With GGA-PBEsol, we obtain for alpha-Ge3N4 (-2% biaxial strain parallel to (0001)) an energy relative to the unstrained cell of 11.01 meV/atom and a mean in-plane stress, positive in tension of -7.059 GPa. Calculations on ordered Ta1.5Nb0.5O5 in Pm, No. 6 (-1.2% biaxial strain parallel to (010)) with GGA-PBE yield an energy relative to the unstrained cell of 7.487 meV/atom and a mean in-plane stress, positive in tension of -6.941 GPa.